Calculated properties

compound & system & theory & remark & result \\
\hline
gaseous GeMe2(NMe2) & name: (dimethylamido)dimethylgermanium & G0W0@ωB97X-D3(BJ)//ωB97X-D3(BJ) & not checked against measurements & binding energy of occupied level 1 (counted from the highest, with levels of like energy grouped) 6.9 eV; binding energy of occupied level 2 (counted from the highest, with levels of like energy grouped) 8.4 eV; binding energy of occupied level 3 (counted from the highest, with levels of like energy grouped) 9.3 eV; binding energy of occupied level 4 (counted from the highest, with levels of like energy grouped) 10.4 eV; binding energy of occupied level 5 (counted from the highest, with levels of like energy grouped) 10.7 eV; binding energy of occupied level 6 (counted from the highest, with levels of like energy grouped) 11.2 eV \\
gaseous GeFBr & name: bromofluorogermylene & G0W0@ωB97X-D3(BJ)//ωB97X-D3(BJ) & - & binding energy of occupied level 1 (counted from the highest, with levels of like energy grouped) 10.6 eV; binding energy of occupied level 2 (counted from the highest, with levels of like energy grouped) 11.1 eV; binding energy of occupied level 3 (counted from the highest, with levels of like energy grouped) 11.2 eV; binding energy of occupied level 4 (counted from the highest, with levels of like energy grouped) 14.3 eV; binding energy of occupied level 5 (counted from the highest, with levels of like energy grouped) 15.0 eV; binding energy of occupied level 6 (counted from the highest, with levels of like energy grouped) 18.1 eV \\
gaseous TiCp2Me & name: bis(cyclopentadienyl)(methyl)titanium & G0W0@ωB97X-D3(BJ)//ωB97X-D3(BJ) & not checked against measurements & binding energy of occupied level 1 (counted from the highest, with levels of like energy grouped) 6.5 eV; binding energy of occupied level 2 (counted from the highest, with levels of like energy grouped) 8.5 eV; binding energy of occupied level 3 (counted from the highest, with levels of like energy grouped) 8.6 eV; binding energy of occupied level 4 (counted from the highest, with levels of like energy grouped) 9.0 eV; binding energy of occupied level 5 (counted from the highest, with levels of like energy grouped) 9.0 eV; binding energy of occupied level 6 (counted from the highest, with levels of like energy grouped) 9.3 eV \\
gaseous Pt(CO)4 & name: tetracarbonylplatinum & G0W0@ωB97X-D3(BJ)//ωB97X-D3(BJ) & not checked against measurements & binding energy of occupied level 1 (counted from the highest, with levels of like energy grouped) 9.1 eV; binding energy of occupied level 2 (counted from the highest, with levels of like energy grouped) 11.3 eV; binding energy of occupied level 3 (counted from the highest, with levels of like energy grouped) 16.3 eV; binding energy of occupied level 4 (counted from the highest, with levels of like energy grouped) 17.2 eV; binding energy of occupied level 5 (counted from the highest, with levels of like energy grouped) 19.3 eV; binding energy of occupied level 6 (counted from the highest, with levels of like energy grouped) 19.7 eV \\
gaseous AlCl3(NHMe2) & name: trichloro(dimethylamine)aluminium & G0W0@ωB97X-D3(BJ)//ωB97X-D3(BJ) & - & binding energy of occupied level 1 (counted from the highest, with levels of like energy grouped) 11.1 eV \\
gaseous CBrI2 & name: bromodiiodomethyl radical & G0W0@ωB97X-D3(BJ)//ωB97X-D3(BJ) & not checked against measurements & binding energy of occupied level 1 (counted from the highest, with levels of like energy grouped) 8.0 eV; binding energy of occupied level 2 (counted from the highest, with levels of like energy grouped) 9.7 eV; binding energy of occupied level 3 (counted from the highest, with levels of like energy grouped) 10.0 eV; binding energy of occupied level 4 (counted from the highest, with levels of like energy grouped) 10.4 eV; binding energy of occupied level 5 (counted from the highest, with levels of like energy grouped) 10.5 eV; binding energy of occupied level 6 (counted from the highest, with levels of like energy grouped) 11.0 eV \\
gaseous SiMeF & name: fluoro(methyl)silicon & G0W0@ωB97X-D3(BJ)//ωB97X-D3(BJ) & - & binding energy of occupied level 1 (counted from the highest, with levels of like energy grouped) 9.2 eV; binding energy of occupied level 2 (counted from the highest, with levels of like energy grouped) 13.7 eV; binding energy of occupied level 3 (counted from the highest, with levels of like energy grouped) 14.5 eV; binding energy of occupied level 4 (counted from the highest, with levels of like energy grouped) 15.8 eV; binding energy of occupied level 5 (counted from the highest, with levels of like energy grouped) 18.1 eV \\
gaseous Pt(CO)2(thf) & name: dicarbonyl(tetrahydrofuran)platinum & G0W0@ωB97X-D3(BJ)//ωB97X-D3(BJ) & not checked against measurements & binding energy of occupied level 1 (counted from the highest, with levels of like energy grouped) 8.5 eV; binding energy of occupied level 2 (counted from the highest, with levels of like energy grouped) 8.8 eV; binding energy of occupied level 3 (counted from the highest, with levels of like energy grouped) 9.0 eV; binding energy of occupied level 4 (counted from the highest, with levels of like energy grouped) 9.9 eV; binding energy of occupied level 5 (counted from the highest, with levels of like energy grouped) 11.1 eV; binding energy of occupied level 6 (counted from the highest, with levels of like energy grouped) 12.5 eV \\
gaseous Hf(NH2)(NMe2)3 & name: amidotris(dimethylamido)hafnium & G0W0@ωB97X-D3(BJ)//ωB97X-D3(BJ) & not checked against measurements & binding energy of occupied level 1 (counted from the highest, with levels of like energy grouped) 7.9 eV; binding energy of occupied level 2 (counted from the highest, with levels of like energy grouped) 8.1 eV; binding energy of occupied level 3 (counted from the highest, with levels of like energy grouped) 8.3 eV; binding energy of occupied level 4 (counted from the highest, with levels of like energy grouped) 9.1 eV; binding energy of occupied level 5 (counted from the highest, with levels of like energy grouped) 11.0 eV; binding energy of occupied level 6 (counted from the highest, with levels of like energy grouped) 12.4 eV \\
gaseous NbOBr & name: bromooxoniobium & G0W0@ωB97X-D3(BJ)//ωB97X-D3(BJ) & not checked against measurements & binding energy of occupied level 1 (counted from the highest, with levels of like energy grouped) 8.0 eV; binding energy of occupied level 2 (counted from the highest, with levels of like energy grouped) 8.0 eV; binding energy of occupied level 3 (counted from the highest, with levels of like energy grouped) 10.5 eV; binding energy of occupied level 4 (counted from the highest, with levels of like energy grouped) 10.6 eV; binding energy of occupied level 5 (counted from the highest, with levels of like energy grouped) 10.9 eV; binding energy of occupied level 6 (counted from the highest, with levels of like energy grouped) 11.4 eV \\
gaseous PtHMe3 & name: hydridotrimethylplatinum & G0W0@ωB97X-D3(BJ)//ωB97X-D3(BJ) & not checked against measurements & binding energy of occupied level 1 (counted from the highest, with levels of like energy grouped) 8.4 eV; binding energy of occupied level 2 (counted from the highest, with levels of like energy grouped) 10.0 eV; binding energy of occupied level 3 (counted from the highest, with levels of like energy grouped) 10.2 eV; binding energy of occupied level 4 (counted from the highest, with levels of like energy grouped) 12.3 eV; binding energy of occupied level 5 (counted from the highest, with levels of like energy grouped) 12.9 eV; binding energy of occupied level 6 (counted from the highest, with levels of like energy grouped) 12.9 eV \\
gaseous PEt2 & name: diethylphosphorus & G0W0@ωB97X-D3(BJ)//ωB97X-D3(BJ) & not checked against measurements & binding energy of occupied level 1 (counted from the highest, with levels of like energy grouped) 8.2 eV; binding energy of occupied level 2 (counted from the highest, with levels of like energy grouped) 9.4 eV; binding energy of occupied level 3 (counted from the highest, with levels of like energy grouped) 9.8 eV; binding energy of occupied level 4 (counted from the highest, with levels of like energy grouped) 11.1 eV; binding energy of occupied level 5 (counted from the highest, with levels of like energy grouped) 12.6 eV; binding energy of occupied level 6 (counted from the highest, with levels of like energy grouped) 12.9 eV \\